Simulation summary

## gas-phase reaction WF6(NH3) → WF6 + NH3
ωB97M-V//PBE0-D3(BJ) results
remark: this method missed its lab check
Gibbs free energy of reaction at 298 K and 1 bar: 5 kJ mol⁻¹
Gibbs free energy of reaction at 500 K and 1 bar: -25 kJ mol⁻¹